Calculated properties

Cs2TlBiSe3 in P213 | r2SCAN+rVV10 | shear modulus G 6 GPa | E-modulus 17 GPa
B6 Mo1 O12 in No. 148 | r2SCAN meta-GGA | shear modulus G 26 GPa | E-modulus 66 GPa